- gas-phase oxidative addition Ru(PhEt) + SiH4 → RuH(PhEt)(SiH3), PhEt: ethylbenzene: ωB97X-D3(BJ) Ru Hirshfeld charge (product) 0.25 e
- gas-phase oxidative addition Ru(chd)(CO)2 + H2 → RuH2(chd)(CO)2, chd: 1,3-cyclohexadiene: ωB97X-D3(BJ) (remark: a species has a lower, rearranged form; the path may end in a higher isomer of the product) Ru Hirshfeld charge (product) 0.27 e
- the gas-phase oxidative addition Ru(chd)(CO)2 + SiH2Cl2 → RuH(SiHCl2)(chd)(CO)2, chd: 1,3-cyclohexadiene: ωB97X-D3(BJ) (remark: a species has a lower, rearranged form; the bond is only partly broken in the product) Ru Hirshfeld charge (product) 0.25 e
- gas-phase oxidative addition Ru(chd)(CO)2 + SiH2Cl2 → Ru(SiH2Cl)(chd)Cl(CO)2, chd: 1,3-cyclohexadiene: ωB97X-D3(BJ) Ru Hirshfeld charge (product) 0.24 e
- gas-phase reaction Ru(tmm)(CO)2 + Si(CH3)(OSiH3)3 → Ru(Si(OSiH3)3)(CH3)(tmm)(CO)2, second reactant: a molecular model of a methyl; surface modeled: a low-k organosilicate; tmm: trimethylenemethane: ωB97X-D3(BJ) Ru Hirshfeld charge (product) 0.33 e
- gas-phase oxidative addition Ru(chd)(CO)2 + HCl → RuH(chd)Cl(CO)2, chd: 1,3-cyclohexadiene: ωB97X-D3(BJ) (remark: the path may end in a higher isomer of the product) Ru Hirshfeld charge (product) 0.31 e
- oxidative insertion of Ru(dmbd)(CO)2 into H2O affording RuH(dmbd)(OH)(CO)2 in the gas phase, dmbd: 2,3-dimethylbutadiene: ωB97X-D3(BJ) (remark: a species has a lower, rearranged form) Ru Hirshfeld charge (product) 0.32 e
- gas-phase reaction Ru(chd)(CO)2 + Si(OH)(OSiH3)3 → RuH(OSi(OSiH3)3)(chd)(CO)2, second reactant: a molecular model of a lone silanol; surface modeled: silica; chd: 1,3-cyclohexadiene: ωB97X-D3(BJ) (remark: the path may end in a higher isomer of the product) Ru Hirshfeld charge (product) 0.37 e
- vapor-phase NH3 addition to RuOF4 producing Ru(NH2)(OH)F4: ωB97X-D3(BJ) (remark: spin-contaminated) Ru Hirshfeld charge (product) 0.88 e
- gas-phase reaction RuO4 + SiH(OSiH3)3 → RuO2(OSi(OSiH3)3)(OH), second reactant: a molecular model of a hydride; surface modeled: silica: ωB97X-D3(BJ) Ru Hirshfeld charge (product) 0.91 e, q_Hirshfeld(Si) at the reaction site in the product 0.58 e
- gas-phase reaction Ru(C2H5)Cp(CO)2 + cyclo[OSiH2OSiH2OSiH2] → Ru(OSiH2OSiH2OSiH2CH2CH3)Cp(CO)2, second reactant: a molecular model of a siloxane ring of three Si; surface modeled: silica: ωB97X-D3(BJ) Ru Hirshfeld charge (product) 0.40 e, q_Hirshfeld(Si) at the reaction site in the product 0.40 e
- vapor-phase CH3OH addition to RuO4 producing RuO3(CH3O)(OH): ωB97X-D3(BJ) (remark: a species has a lower, rearranged form) Ru Hirshfeld charge (product) 1.03 e
- gas-phase oxidative addition Ru(C2H5)Cp(CO) + SiH2Cl2 → Ru(SiH2Cl)(C2H5)CpCl(CO): ωB97X-D3(BJ) (remark: the bond is only partly broken in the product) Ru Hirshfeld charge (product) 0.34 e
- gas-phase reaction Ru(C2H5)Cp(CO) + C6H5OH → RuH(OC6H5)(C2H5)Cp(CO), second reactant: a molecular model of a phenolic hydroxyl; surface modeled: an oxidised carbon mask, or a resist: ωB97X-D3(BJ) (remark: a species has a lower, rearranged form) Ru Hirshfeld charge (product) 0.44 e
- gas-phase reaction Ru(C2H5)Cp(CO) + SiF(OH)(OSiH3)2 → RuH(OSiF(OSiH3)2)(C2H5)Cp(CO), second reactant: a molecular model of a silanol beside a fluoride; surface modeled: silica: ωB97X-D3(BJ) (remark: a species has a lower, rearranged form) Ru Hirshfeld charge (product) 0.45 e